Calculated properties

[HSE06] CuPt-type In0.5Ga0.5As, (11-20) facet, 12.5 Å thick layer: VBM depth below vacuum = 5.3 eV
[PBEsol] Gd2O2Se (P-3m1, trigonal), (11-20) facet, 3.9 Å thick layer: VBM depth below vacuum = 4.8 eV
[PBE] SnPbTe2 (C2/m, monoclinic), (010) facet, 9.2 Å thick layer: VBM depth below vacuum = 4.5 eV
[rSCAN] orthorhombic Ag2Se, (100) facet, 9.0 Å thick layer: VBM depth below vacuum = 5.7 eV
[PBE] Ruddlesden–Popper TiLaLiO4, (100) facet, 3.8 Å thick layer: VBM depth below vacuum = 5.9 eV
[r2SCAN] tetragonal γ-AlLiO2, (001) facet, 9.4 Å thick layer: VBM depth below vacuum = 6.6 eV
[LDA] BiCdS2Cl (Pnma, orthorhombic), (001) facet, 6.3 Å thick layer: VBM depth below vacuum = 5.6 eV
[PBE] ordered Ge0.5Si0.5O2 (Cmmm, orthorhombic), (100) facet, 12.3 Å thick layer: VBM depth below vacuum = 8.0 eV